Calculated properties

ωB97M-V//PBE0-D3(BJ) run on gas-phase reaction cyclo[C(CH2CH3)(SiCl3)CHCHCHCH] → cyclo[C(CHCH3)CHCHCHCH] + SiHCl3 (remark: this method missed its lab check on main-group barriers) finished: single-step activation enthalpy at 298 K = 314.4 kJ mol⁻¹
CCSD(T)//PBE0-D3(BJ) run on gas-phase reaction GeH3(vinyl) → GeH4 + C2H2 (remark: not checked against measurements) finished: single-step enthalpy barrier at 298 K = 390.6 kJ mol⁻¹
RPBE//PBE0-D3(BJ) run on the gas-phase reaction AlH2(CH3) → AlH(CH2) + H2 (remark: the same calculation in ωB97M-V missed its lab check on main-group barriers) finished: single-step activation enthalpy at 298 K = 261.0 kJ mol⁻¹
ωB97M-V//PBE0-D3(BJ) run on gas-phase reaction SiMe3(NC4H8) + HF → SiMe3F + pyrrolidine, NC4H8: pyrrolidino (remark: not checked against measurements; the barrier from the reactants' complex may be much higher) finished: enthalpy of activation at 298 K (one step, relative to separated reactants) = 5.9 kJ mol⁻¹, single-step Gibbs energy of the transition state relative to separated reactants at 298 K and 1 bar = 52 kJ mol⁻¹, single-step Gibbs energy of the transition state relative to separated reactants at 500 K and 1 bar = 84 kJ mol⁻¹, single-step Gibbs energy of the transition state relative to separated reactants at 700 K and 1 bar = 117 kJ mol⁻¹